First-principles data

monoclinic HfO₂(010) sandwiched between TiN(001) electrodes, O atom (bonded to 4 Hf at 2.09 to 2.48 Å; 2.5 Å from the defect's centre; 4.2 Å into the monoclinic HfO2(010) from the electrode's outer plane) at an O vacancy (4.4 Å into the monoclinic HfO2(010) from the electrode's outer plane) in a stack
functional: LAK ΔSCF on r²SCAN geometries
remark: atoms' shifts narrowly missed their lab check; one small model of the interface; the stack has a lower, rebuilt form
core-level O 1s binding-energy shift (relative to the same atom without the defect): 0.13 eV

zinc-blende InP [F-43m], O on P's site next to P on In's site, charge +3, atom: O with 1 P at 1.52 Å, part of the defect
functional: PBEsol ΔSCF on r²SCAN geometries
remark: such values missed their lab check; one k-point can split like atoms by about 0.3 eV
core-level O 1s binding-energy shift (relative to O on P's site at charge +1): 0.59 eV